DFT results

We ran r²SCAN+U on Co2Nb2O7 (No. 12) (remark: has imaginary modes) and found that its largest imaginary phonon frequency is -110 1/cm, its highest lattice vibrational frequency is 982 1/cm and its highest long-wavelength LO phonon frequency ω_LO is 981 1/cm.
We ran PBEsol on NdCo2In (No. 51) and found that its spin-resolved e-ph coupling parameter λ (minority spin) is 1.21 and its transport e-ph coupling strength of minority-spin electrons is 1.25.